According to HSE06, Ba2PbWO6 (#12) has a calculated minimum vertical gap between the valence and conduction bands of 2.99 eV, a calculated energy gap including spin-orbit interaction of 2.62 eV and a calculated smallest direct gap including spin–orbit coupling (SOC) of 2.71 eV.